crystal	symmetry	system	functional	remark	result
Cd2Zn2S3Te	P3m1	Sb substituting for Te, 1 in 4	HSE06+D3(BJ)	-	computed HOMO-LUMO gap 0.000 eV
antimony telluride	R$\bar{3}$m, #166	neutral interstitial H (H$_{i}$), cell size N$_{atoms}$ = 35	PBE+D3(BJ)	-	computed HOMO-LUMO gap 0.000 eV
hafnium diselenide	P$\bar{3}$m1, #164	substitutional N impurity at the Se site (N$_{Se}$), 25% N doping, -0.5% biaxial strain in the (0001) plane	HSE06 hybrid DFT	doubtful: the moment doesn't fit the electron count, so bands are partly filled on this k-mesh	computed HOMO-LUMO gap 0.000 eV; net μ$_{spin}$ per cell 0.749 Bohr magnetons; largest local spin magnetic moment μ$_{spin}$ 0.356 Bohr magnetons
galena (lead sulfide)	-	neutral vacant S site (Va$_{S}$), cell size N$_{atoms}$ = 32	TPSS	-	computed HOMO-LUMO gap 0.000 eV
ordered Hg$_{0.5}$Zn$_{0.5}$S	P3m1, #156	neutral antisite Hg on the Zn sublattice (Hg$_{Zn}$) (site 2 of 3), cell size N$_{atoms}$ = 36	DFT (PBEsol)	-	computed HOMO-LUMO gap 0.070 eV
RbNa$_2$BO$_3$	Pmmn, #59	substitutional H impurity at the O site (H$_{O}$) (5-fold site), dopant: H, 8.33%	optB88-vdW	-	computed HOMO-LUMO gap 0.000 eV
ZrSnSSe3	P3m1	P substituting for S, 1 in 4	DFT-LDA	-	computed HOMO-LUMO gap 0.000 eV
ordered Ge$_{1.5}$Si$_{1.5}$N$_4$	R3, #146	substitutional C impurity at the N site (C$_{N}$) (next to 1 Ge and 2 Si), dopant: C, 6.25%	HSE06@PBE	-	computed HOMO-LUMO gap 2.214 eV; net μ$_{spin}$ per cell 1 Bohr magnetons; largest local spin magnetic moment μ$_{spin}$ 0.225 Bohr magnetons
AgInAsCl	I2$_1$2$_1$2$_1$, #24	substitutional Zn impurity at the In site (Zn$_{In}$), substituted fraction x = 1/8	PBE+D3(BJ)	-	computed HOMO-LUMO gap 0.000 eV
InGa$_5$P$_2$As$_4$	P3m1, #156	neutral vacant Ga site (Va$_{Ga}$) (site 3 of 5), cell size N$_{atoms}$ = 36	DFT (PBEsol)	-	computed HOMO-LUMO gap 0.000 eV
YScSi$_2$O$_7$	C2, #5	substitutional N impurity at the O site (N$_{O}$) (site 4 of 4), dopant: N, 14.3%	HSE06 hybrid DFT	-	computed HOMO-LUMO gap 3.098 eV; net μ$_{spin}$ per cell 1 Bohr magnetons; largest local spin magnetic moment μ$_{spin}$ 0.568 Bohr magnetons
TiSnSe4	P3m1	Sb substituting for Se (site 3 of 4), 1 in 16	r2SCAN meta-GGA	-	computed HOMO-LUMO gap 0.000 eV
CdHg$_2$Zn$_2$Te$_5$	Imm2, #44	-	DFT (PBEsol)	-	computed HOMO-LUMO gap 0.106 eV
ordered In$_{0.5}$Ga$_{0.5}$Se	R3m, #160	substitutional Br impurity at the Se site (Br$_{Se}$) (next to 3 Ga), 1 in every 14, with +2% equibiaxial strain parallel to (0001) in the ordered crystal's frame	PBE+D4	-	computed HOMO-LUMO gap 0.000 eV
K$_2$Pt$_4$Se$_3$S$_3$	Cm, #8	neutral vacant Pt site (Va$_{Pt}$) (site 3 of 3), cell size N$_{atoms}$ = 24	B3LYP	-	computed HOMO-LUMO gap 0.784 eV
ReSTe	I-4m2	-	DFT (PBE)	-	computed HOMO-LUMO gap 0.065 eV
W2Se3Te	P-3m1	Cl substituting for Se (site 1 of 3), 1 in 18	DFT (PBEsol)	-	computed HOMO-LUMO gap 0.000 eV
In3GaAlSb5	R3m	Hf substituting for In (site 2 of 3), 1 in 12	r2SCAN+rVV10	doubtful: the moment doesn't fit the electron count, so bands are partly filled on this k-mesh	computed HOMO-LUMO gap 0.000 eV
sperrylite (platinum diarsenide)	-	substitutional S impurity at the As site (S$_{As}$), substituted fraction x = 1/16	r2SCAN meta-GGA	-	computed HOMO-LUMO gap 0.000 eV
trigonal tellurium	-	-	PBE+D3	-	computed HOMO-LUMO gap 0.000 eV
ordered Mo$_{0.5}$W$_{0.5}$Se$_2$	P$\bar{6}$m2, #187	neutral vacant Se site (Va$_{Se}$) (next to 3 Mo), cell size N$_{atoms}$ = 24	DFT-LDA	-	computed HOMO-LUMO gap 0.198 eV
InAlAsSb	R3m, #160	-	PBE+D3	-	computed HOMO-LUMO gap 0.000 eV
In$_4$P$_2$AsSb	P1, #1	substitutional Sn impurity at the Sb site (Sn$_{Sb}$), substituted fraction x = 1/4	PBE+D3(BJ)	-	computed HOMO-LUMO gap 0.000 eV
Sn$_3$SSe$_5$	-	substitutional Bi impurity at the Se site (Bi$_{Se}$) (site 3 of 5) in a sheet, substituted fraction x = 1/15	HSE06 hybrid DFT	-	computed HOMO-LUMO gap 0.047 eV; largest local spin magnetic moment μ$_{spin}$ 0.235 Bohr magnetons
spinel tin nitride	Fd$\bar{3}$m, #227	neutral vacant Sn site (Va$_{Sn}$) (6-fold site), cell size N$_{atoms}$ = 28	DFT (PBEsol)	-	computed HOMO-LUMO gap 0.000 eV
Sr$_2$NiTeO$_6$	I4/m, #87	substitutional Ca impurity at the Sr site (Ca$_{Sr}$), substituted fraction x = 1/6	DFT (PBEsol)	not the ground state	computed HOMO-LUMO gap 0.189 eV
CdZn$_5$O$_6$	P3m1, #156	-	DFT-LDA	-	computed HOMO-LUMO gap 0.158 eV
zirconium pentatelluride	Cmcm, #63	-	rev-vdW-DF2	-	computed HOMO-LUMO gap 0.000 eV
indium antimonide-I	-	-	PBEsol+U	-	computed HOMO-LUMO gap 0.000 eV
silicon carbide	Cmmm, #65	neutral interstitial F (F$_{i}$), cell size N$_{atoms}$ = 28	r2SCAN meta-GGA	-	computed HOMO-LUMO gap 0.000 eV
ordered Sc$_{0.25}$In$_{0.75}$N	Pm$\bar{3}$m, #221	neutral Sc self-interstitial (Sc$_{i}$), cell size N$_{atoms}$ = 32	DFT (PBE)	-	computed HOMO-LUMO gap 0.000 eV
In3GaP3As	R3m	neutral As vacancy, 32-atom cell	DFT (PBEsol)	-	computed HOMO-LUMO gap 0.000 eV